Task: estimate the r²SCAN result for Pb6C5Ge (space group P3m1) (remark: doubtful: the average over energy may be far from the value at the Fermi level itself, and can even change the other way).
Answer: density of states within about 0.4 eV of the Fermi level 0.173 states/eV per atom

Measurements on SnS2 (P-3m1) find a formation enthalpy of -153.6 kJ/mol, or -0.5307 eV/atom (298 K).
Q: What does revPBE give for SnS2 (space group I-42d) (remark: doubtful: it includes the strain energy of another functional's geometry)?
A: The energy of formation is -0.25 eV per atom.

Task: estimate the MACE-MPA-0 (machine-learned potential) result for In2GaAlO6 (space group Cm).
Answer: volume 12.0 Å³ per atom

Q: What does GGA-PBEsol give for GeMgO2 (space group P2_1/m)?
A: The hole mass (harmonic mean over directions) is 1.057 m_e and the highest zone-centre vibration of the computed cell is 673.1 cm⁻¹.